Simulation summary

PET-OMat-S (machine-learned potential) run on Co2HfSi2 (I4/mmm), +1.2% biaxial strain in the (001) plane finished: volume per atom = 13.6 Å^3/atom
DFT (PBEsol) run on GaAl4P4As (R3m), at 8 GPa finished: volume per atom = 19.2 Å^3/atom